First-principles data

the aqueous cleavage of the In-As bond of In(OH)2(H2O)-AsH2 (a cluster model of InAs) by water, no further explicit waters, etchant at 1 mol/L, hydrolysis | LC-ωPBE-D3(BJ)/SMD//B3LYP-D4 (remark: this method missed its lab check; the change with temperature is unreliable; the metal has fewer neighbors than in many solids, so may react far more easily than its film; the metal may hold too few waters; ωB97M-V's barriers on metals are below measured ones) | log10 k (Eyring, per bond, k in s⁻¹, 80 °C, pure water) -2.9 | log10 k (Eyring, per bond, k in s⁻¹, 160 °C, pure water) -0.9
the aqueous cleavage of the Ge-O bond of GeF3-OGe(OH)3 (a cluster model of GeO2) by HF2⁻, 3 further explicit waters, etchant at 1 mol/L, associative path | LC-ωPBE-D3(BJ)/SMD//B3LYP-D4 (remark: this method missed its lab check; the change with temperature is unreliable) | log₁₀(k_TST/s⁻¹) per bond (80 °C, [etchant] = 1 M) 5.3
the aqueous cleavage of the Si-O bond of Si-OH at a corner of the cube Si8O12, whose other corners bear H (a cluster model of SiO2) by acid hydrolysis with H3O⁺, 3 further explicit waters, etchant at 1 mol/L, associative path | PBE0-D3(BJ)/SMD//B3LYP-D4 (remark: this method missed its lab check; the change with temperature is unreliable; probably too high, as the hydronium must stay beside the bond) | log₁₀(k_TST/s⁻¹) per bond (80 °C, [etchant] = 1 M) -2.7 | log₁₀(k_TST/s⁻¹) per bond (160 °C, [etchant] = 1 M) -1.6
aqueous oxidation of the Si-As bond of SiF3-AsH2 (a cluster model of arsenic-doped silicon) by peracetic acid, 3 additional explicit water molecules, 1 M etchant, stepwise oxidation | PBE0-D3(BJ)/SMD//B3LYP-D4 (remark: this method missed its lab check; the change with temperature is unreliable) | log₁₀(k_TST/s⁻¹) per bond (80 °C, [etchant] = 1 M) 3.8
aqueous oxidation of the Ge-Si bond in Ge(SiH₃)₂(OH)-SiH₃, a cluster model of SiGe, by peracetic acid with HF, microsolvated by 3 additional waters, 1 M etchant with its components preassociated, oxidation in a single step | LC-ωPBE-D3(BJ)/SMD//B3LYP-D4 (remark: this method missed its lab check; the change with temperature is unreliable; ωB97M-V's barriers for Ge and SiGe are far above those from measured etch rates) | log₁₀(k_TST/s⁻¹) per bond (80 °C, [preassociated etchant] = 1 M) -1.8
Ge-H bond oxidation by CH3CO3H with HF in aqueous solution, GeH(SiH₃)₂-H cluster model of SiGe, microsolvated by 3 additional waters, 1 M etchant with its components preassociated, oxidation in a single step | r2SCAN-D4/SMD//B3LYP-D4 (remark: this method missed its lab check; the change with temperature is unreliable; B3LYP-D4 and ωB97M-V disagree, so the saddle may be misplaced; ωB97M-V's barriers for Ge and SiGe are far above those from measured etch rates) | log₁₀(k_TST/s⁻¹) per bond (80 °C, [preassociated etchant] = 1 M) 1.8
Si-N bond cleavage in Si(OH)₃-NHSi(OH)₃ (silicon nitride cluster model) by HO₂⁻ in water, O-O bond of HO₂⁻ retained, associative pathway, 3 additional explicit waters, etchant concentration 1 mol/L | r2SCAN-D4/SMD//B3LYP-D4 (remark: this method missed its lab check; the change with temperature is unreliable; ωB97M-V's Si-N barriers are far below those from measured etch rates) | log₁₀(k_TST/s⁻¹) per bond (80 °C, [etchant] = 1 M) 6.6
the aqueous cleavage of the Ta-O bond of TaO(OH)2-OTaO(OH)2 (a cluster model of Ta2O5) by HF2⁻, 3 further explicit waters, etchant at 1 mol/L, a path on which the metal first binds the new group | PBE0-D3(BJ)/SMD//B3LYP-D4 (remark: this method missed its lab check; the change with temperature is unreliable; the metal has fewer neighbors than in many solids, so may react far more easily than its film; the metal may hold too few waters; ωB97M-V's barriers on metals are below measured ones; forms with a further bridge, which can be much lower, were left out) | log₁₀(k_TST/s⁻¹) per bond (80 °C, [etchant] = 1 M) 3.8
F⁻(aq) with NH₄⁺(aq) cleaving the Si-Si bond of SiHF-Si on an edge of a ten-atom silicon cluster capped with H modelling a (100) surface, associative route in 1 M pre-associated etchant with 3 extra explicit solvent waters | LC-ωPBE-D3(BJ)/SMD//B3LYP-D4 (remark: this method missed its lab check; the change with temperature is unreliable; B3LYP-D4 and ωB97M-V disagree, so the saddle may be misplaced) | log₁₀(k_TST/s⁻¹) per bond (80 °C, [preassociated etchant] = 1 M) -0.4
wet-etch step in which aqueous F⁻ breaks the In-N bond of the InN cluster model In(NH₂)₂(NH₃)-NHIn(NH₂)₂(NH₃), plus 3 explicit H2O, etchant conc. 1 M, route beginning with attachment of the incoming group to the metal | PBE0-D3(BJ)/SMD//B3LYP-D4 (remark: this method missed its lab check; the change with temperature is unreliable; the metal has fewer neighbors than in many solids, so may react far more easily than its film; the metal may hold too few waters; ωB97M-V's barriers on metals are below measured ones; forms with a further bridge, which can be much lower, were left out) | log₁₀(k_TST/s⁻¹) per bond (80 °C, [etchant] = 1 M) 5.1
Ge-Ge bond scission of the Ge model cluster Ge(GeH₃)₃-GeH₃ by H₃O⁺-mediated acid hydrolysis in water, adduct-free direct pathway, 1 M etchant, 3 added explicit waters | LC-ωPBE-D3(BJ)/SMD//B3LYP-D4 (remark: this method missed its lab check; the change with temperature is unreliable; ωB97M-V's barriers for Ge and SiGe are far above those from measured etch rates) | log₁₀(k_TST/s⁻¹) per bond (80 °C, [etchant] = 1 M) -17.6 | log₁₀(k_TST/s⁻¹) per bond (160 °C, [etchant] = 1 M) -13.6
breaking of the Ta-O bond in a cluster model of Ta₂O₅, TaO(OH)₂-OTaO(OH)₂, on reaction with H₃PO₄ in the aqueous phase, plus 2 explicit H2O, etchant conc. 1 M, route beginning with attachment of the incoming group to the metal | ωB97M-V/C-PCM//B3LYP-D4 (remark: this method missed its lab check; the change with temperature is unreliable; a lower path may exist; the metal has fewer neighbors than in many solids, so may react far more easily than its film; the metal may hold too few waters; ωB97M-V's barriers on metals are below measured ones; forms with a further bridge, which can be much lower, were left out) | log₁₀(k_TST/s⁻¹) per bond (80 °C, [etchant] = 1 M) -1.0 | log₁₀(k_TST/s⁻¹) per bond (160 °C, [etchant] = 1 M) 1.6
the aqueous cleavage of the Si-O bond of Si(OH)3-OH by HF2⁻, 4 further explicit waters, etchant at 1 mol/L, associative path | ωB97M-V/C-PCM//B3LYP-D4 (remark: this method missed its lab check; the change with temperature is unreliable) | log₁₀(k_TST/s⁻¹) per bond (80 °C, [etchant] = 1 M) 3.2
the aqueous oxidation of the Si-H bond of Si(OH)-H on an edge of a ten-atom cage cut from silicon and capped with H, as on a (100) face (a cluster model of silicon) by H2O2 with HF, 3 further explicit waters, etchant at 1 mol/L, its parts already together, multistep oxidation | ωB97M-V/C-PCM//B3LYP-D4 (remark: this method missed its lab check; the change with temperature is unreliable) | log₁₀(k_TST/s⁻¹) per bond (80 °C, [preassociated etchant] = 1 M) -5.6
aqueous oxidation of the Si-Si bond of SiH-Si at a corner of a ten-atom cage cut from silicon and capped with H, as on a (111) face (a cluster model of silicon) by H2O2 with F⁻, stepwise oxidation mechanism, with 3 additional explicit waters, etchant as a preformed complex at 1 M | r2SCAN-D4/SMD//B3LYP-D4 (remark: this method missed its lab check; the change with temperature is unreliable) | log₁₀(k_TST/s⁻¹) per bond (80 °C, [preassociated etchant] = 1 M) 0.5
splitting of Si(OH)F₂–CH₃ (a cluster mimicking low-k organosilica) at the Si–C bond by NH₂O⁻ under aqueous conditions, associative pathway, 3 additional explicit waters, etchant concentration 1 mol/L | DLPNO-CCSD(T)/CBS//B3LYP-D4 plus ωB97M-V/SMD solvation (remark: this method missed its lab check; the change with temperature is unreliable) | log₁₀(k_TST/s⁻¹) per bond (80 °C, [etchant] = 1 M) -6.8